LaMnGa (P4/nmm) / r2SCAN meta-GGA / D_calc: 6.17 g/cm^3 / energy above the convex hull of competing phases: -7 meV/atom / crystal binding energy relative to isolated atoms: 3.80 eV/atom / density of states at the Fermi level: 0.42 per eV per atom
CrRuO4 (#109) / r²SCAN+U / D_calc: 5.88 g/cm^3
CsCr2OsO6 (#63) / r²SCAN+U / D_calc: 5.29 g/cm^3 / energy above the convex hull of competing phases: 13 meV/atom
Mg4AgSb3 (#160) / r²SCAN+rVV10 / D_calc: 4.76 g/cm^3 / crystal binding energy relative to isolated atoms: 2.72 eV/atom / density of states at the Fermi level: 0.037 per eV per atom
Co4Ni8Zn3Ga (P4/mmm) / r2SCAN meta-GGA / D_calc: 9.04 g/cm^3 / energy above the convex hull of competing phases: 92 meV/atom / crystal binding energy relative to isolated atoms: 4.04 eV/atom / density of states at the Fermi level: 0.45 per eV per atom
AuInHfO5 (P212121) / r2SCAN meta-GGA / D_calc: 8.77 g/cm^3 / energy above the convex hull of competing phases: 45 meV/atom / crystal binding energy relative to isolated atoms: 5.32 eV/atom
LaSc2Ge3 (#2) / r2SCAN meta-GGA / D_calc: 5.59 g/cm^3 / energy above the convex hull of competing phases: 76 meV/atom / crystal binding energy relative to isolated atoms: 4.78 eV/atom / density of states at the Fermi level: 0.50 per eV per atom
BCN (#8) / r²SCAN+rVV10 / D_calc: 2.33 g/cm^3 / crystal binding energy relative to isolated atoms: 7.16 eV/atom; vs observed: BCN (hexagonal): density = 2.257 g/cm³ (powder, X-ray density, sample 1 of 3, X-ray diffraction)
chromium diboride (CrB2) (#166) / r2SCAN meta-GGA / D_calc: 5.25 g/cm^3 / energy above the convex hull of competing phases: 28 meV/atom / crystal binding energy relative to isolated atoms: 5.61 eV/atom / density of states at the Fermi level: 0.30 per eV per atom; vs observed: CrB2 (P6/mmm): density = 5.2 g/cm³ (theoretical density)
Ni4Sb3Te2 (#187) / r2SCAN meta-GGA / D_calc: 8.00 g/cm^3 / energy above the convex hull of competing phases: 1 meV/atom / crystal binding energy relative to isolated atoms: 3.68 eV/atom / density of states at the Fermi level: 0.44 per eV per atom
Fe2Co3Sn (#164) / r2SCAN meta-GGA / D_calc: 8.86 g/cm^3 / energy above the convex hull of competing phases: 58 meV/atom / crystal binding energy relative to isolated atoms: 4.55 eV/atom / density of states at the Fermi level: 0.16 per eV per atom
chalcopyrite-type CuPN2 / r2SCAN meta-GGA / D_calc: 5.32 g/cm^3 / energy above the convex hull of competing phases: 16 meV/atom / crystal binding energy relative to isolated atoms: 4.48 eV/atom
TiFeBe4 (#216) / r2SCAN meta-GGA / D_calc: 4.13 g/cm^3 / energy above the convex hull of competing phases: -57 meV/atom / crystal binding energy relative to isolated atoms: 4.39 eV/atom / density of states at the Fermi level: 0.05 per eV per atom
Sc3MoN5 (#2), no spin / r2SCAN meta-GGA / D_calc: 4.86 g/cm^3 / crystal binding energy relative to isolated atoms: 6.17 eV/atom / density of states at the Fermi level: 0.041 per eV per atom
In4C4PH12ClF12 (#216) / r2SCAN meta-GGA / D_calc: 3.59 g/cm^3 / energy above the convex hull of competing phases: 60 meV/atom / crystal binding energy relative to isolated atoms: 3.88 eV/atom
Cu5MoO4 (#2) / r2SCAN meta-GGA / D_calc: 7.00 g/cm^3 / energy above the convex hull of competing phases: 119 meV/atom / crystal binding energy relative to isolated atoms: 4.52 eV/atom / density of states at the Fermi level: 0.17 per eV per atom
Fe4Ni3PtSi16 (#115) / r2SCAN meta-GGA / D_calc: 5.52 g/cm^3 / energy above the convex hull of competing phases: 40 meV/atom / crystal binding energy relative to isolated atoms: 5.00 eV/atom / density of states at the Fermi level: 0.35 per eV per atom
CrNb2Se4 (#164) / r²SCAN+rVV10 / D_calc: 6.69 g/cm^3 / energy above the convex hull of competing phases: 96 meV/atom / crystal binding energy relative to isolated atoms: 4.91 eV/atom / density of states at the Fermi level: 0.36 per eV per atom
Bi2Cu2O5 (#12) / r²SCAN+rVV10 / D_calc: 8.73 g/cm^3 / energy above the convex hull of competing phases: 122 meV/atom / crystal binding energy relative to isolated atoms: 4.07 eV/atom
RbBi3S5 (#62) / r²SCAN+rVV10 / D_calc: 5.75 g/cm^3 / energy above the convex hull of competing phases: -1 meV/atom / crystal binding energy relative to isolated atoms: 3.33 eV/atom
LiBrF4 (P4/nmm) / r2SCAN meta-GGA / D_calc: 2.69 g/cm^3 / energy above the convex hull of competing phases: 45 meV/atom / crystal binding energy relative to isolated atoms: 2.72 eV/atom
MnRuO3(SO4) (#2) / r²SCAN+U+rVV10 / D_calc: 4.37 g/cm^3 / energy above the convex hull of competing phases: 76 meV/atom / density of states at the Fermi level: 0.16 per eV per atom
In4Si (#10) / r2SCAN meta-GGA / D_calc: 6.37 g/cm^3 / crystal binding energy relative to isolated atoms: 2.82 eV/atom / density of states at the Fermi level: 0.35 per eV per atom
LaCu5Si (#143) / r2SCAN meta-GGA / D_calc: 7.23 g/cm^3 / energy above the convex hull of competing phases: 34 meV/atom / crystal binding energy relative to isolated atoms: 4.27 eV/atom / density of states at the Fermi level: 0.26 per eV per atom